Computed values

DFT-PBEsol run on Li₃Au intermetallic (space group Fm-3m), uniaxially strained by +3% along [001], zero transverse strain finished: uniaxial stress, positive in tension = 1.101 GPa
DFT-PBEsol run on ZnTe (space group F-43m), +3% uniaxial strain along [111] (remark: doubtful) finished: uniaxial stress, positive in tension = 2.476 GPa
DFT (LDA) run on PtCu3 (space group Pm-3m), +2.4% uniaxial strain along [001], other dimensions held (remark: doubtful) finished: uniaxial stress, positive in tension = 6.335 GPa
DFT-PBEsol run on zinc blende ZnS (space group F-43m), uniaxially strained by +1% along [110] (remark: doubtful) finished: uniaxial stress, positive in tension = 0.751 GPa
DFT-PBEsol run on GaBPSb (space group P3m1), uniaxially strained by -3% along [0001] (remark: doubtful) finished: uniaxial stress, positive in tension = -7.520 GPa